Computed values

The (010) surface of CrPt5 (space group Cmmm, no. 65) (d_slab = 17.5 Å) was studied in DFT-HSE06, where its electronic DOS in a window of about ±0.2 eV centered on the Fermi energy equals 0.628 states/eV per atom, its spin polarization near the Fermi level equals 21.82 % and its highest spin magnetic moment among all atomic sites equals 3.376 Bohr magnetons.
Within vdW-DF3-opt1, NbRu2NiAl2 (space group Amm2, no. 38) is found to have an electronic DOS in a window of about ±0.2 eV centered on the Fermi energy of 0.634 states/eV per atom.
Within DFT-HSE06, the (11-20) surface of SrAl2H2 (space group P-3m1, no. 164) (d_slab = 9.0 Å) is found to have an electronic DOS in a window of about ±0.2 eV centered on the Fermi energy of 0.334 states/eV per atom.
Within DFT-r2SCAN, the (11-20) surface of CoNi2Cu (space group R-3m, no. 166) (d_slab = 4.9 Å) is found to have an electronic DOS in a window of about ±0.2 eV centered on the Fermi energy of 0.798 states/eV per atom, a spin polarization near the Fermi level of -62.24 % and a highest spin magnetic moment among all atomic sites of 2.112 Bohr magnetons.
The (100) surface of HfFeGe (space group I4/mmm, no. 139) (d_slab = 7.5 Å) was studied in DFT-PBEsol, where its electronic DOS in a window of about ±0.2 eV centered on the Fermi energy equals 0.694 states/eV per atom, its spin polarization near the Fermi level equals -17.82 % and its highest spin magnetic moment among all atomic sites equals 2.021 Bohr magnetons.
Within r2SCAN+SOC, the (110) surface of Hf3SiC (space group Cmcm, no. 63) (d_slab = 13.0 Å) is found to have an electronic DOS in a window of about ±0.2 eV centered on the Fermi energy of 0.520 states/eV per atom.
The (111) surface of Ca2Rh (space group Fm-3m) (7.9 Å film) was studied in MS0, where its electronic DOS in a window of about ±0.2 eV centered on the Fermi energy equals 0.778 states/eV per atom.
Ru2AlP (space group Cmcm, no. 63) was studied in r2SCAN+rVV10, where its electronic DOS in a window of about ±0.2 eV centered on the Fermi energy equals 0.315 states/eV per atom.
Within DFT-PBEsol, the (11-20) surface of Ag5Cu2 (space group R-3m, no. 166) (d_slab = 7.0 Å) (remark: doubtful) is found to have an electronic DOS in a window of about ±0.2 eV centered on the Fermi energy of 0.326 states/eV per atom.
Within r2SCAN+D3(BJ)+SOC, BaPd2Ge (space group P63/mmc) is found to have an electronic DOS in a window of about ±0.2 eV centered on the Fermi energy of 0.597 states/eV per atom.
Within DFT-PBEsol, the (110) surface of Sc5ZrRh4 (space group P4/mmm, no. 123) (d_slab = 4.5 Å) is found to have an electronic DOS in a window of about ±0.2 eV centered on the Fermi energy of 0.580 states/eV per atom.
The (10-10) surface of Mg3Ir2RhIn3 (space group P-62m, no. 189) (d_slab = 13.2 Å) was studied in SCAN+rVV10, where its electronic DOS in a window of about ±0.2 eV centered on the Fermi energy equals 0.422 states/eV per atom.